Computed values

aqueous cleavage of the Si-Si bond of SiF3-SiH2CH3 (a cluster model of carbon-doped silicon) by F⁻, plus 3 explicit H2O, etchant conc. 1 M, proceeding associatively
functional: ωB97M-V/C-PCM//B3LYP-D4
remark: this method missed its lab check
ΔG for forming the first intermediate, an adduct, from the separate reactants at 25 °C: -19.1 kJ/mol
ΔG‡(TS2) with respect to the separated reactants for Si–O bond formation at 25 °C: 0.3 kJ/mol
ΔG of the second intermediate vs. separated reactants (adduct, 25 °C): -1.0 kJ/mol
Gibbs energy of the third transition state relative to the separated reactants (Si-Si breaks and H transfer, 25 °C): 75.1 kJ/mol
Gibbs energy ΔG of the post-reactive complex relative to the reactants at infinite separation (25 °C): -140.3 kJ/mol

aqueous cleavage of the Hf-O bond of Hf(OH)₃-OHf(OH)₃ (a cluster model of HfO₂) by oxalic acid, with 3 extra explicit water molecules and 1 M etchant, route where the new group first attaches to the metal
functional: ωB97M-V/SMD//B3LYP-D4
remark: this method missed its lab check; includes the metal's uptake of water; the metal may hold too few waters; forms with a further bridge, which can be much lower, were left out
Gibbs free energy of the first intermediate (bond intact, new non-water ligand on the metal) relative to the separated reactants at 25 °C: -156.9 kJ/mol
ΔG‡(TS2) with respect to the separated reactants for Hf–O bond formation at 25 °C: -132.7 kJ/mol
Gibbs energy of the 2nd intermediate with respect to the infinitely separated reactants at 25 °C (bond retained, new group other than water coordinated to the metal): -184.8 kJ/mol
Gibbs free energy of TS3 (Hf-O bond cleavage) relative to the separated reactants at 25 °C: -133.0 kJ/mol
Gibbs energy ΔG of the post-reactive complex relative to the reactants at infinite separation (25 °C): -168.7 kJ/mol

the aqueous cleavage of the Ge-O bond of GeCl(OH)2-OGeH3 (a cluster model of GeO2) by H3PO4, 3 further explicit waters, etchant at 1 mol/L, associative path
functional: r2SCAN-D4/SMD//B3LYP-D4
remark: this method missed its lab check
ΔG for forming the first intermediate, an adduct, from the separate reactants at 25 °C: -5.4 kJ/mol

the aqueous cleavage of the Si-O bond of Si(OH)2-O in the ring Si(OH)2O(SiH2O)4 (a cluster model of SiO2) by H3PO4, 3 further explicit waters, etchant at 1 mol/L, associative path
functional: ωB97M-V/C-PCM//B3LYP-D4
remark: this method missed its lab check
ΔG for forming the first intermediate, an adduct, from the separate reactants at 25 °C: 37.1 kJ/mol

the aqueous cleavage of the Si-F bond of Si(OH)3-F by water (helped by H3PO4), 3 further explicit waters, etchant at 1 mol/L, associative path
functional: PBE0-D3(BJ)/SMD//B3LYP-D4
remark: this method missed its lab check
ΔG for forming the first intermediate, an adduct, from the separate reactants at 25 °C: 36.7 kJ/mol
Gibbs energy ΔG of the post-reactive complex relative to the reactants at infinite separation (25 °C): 21.4 kJ/mol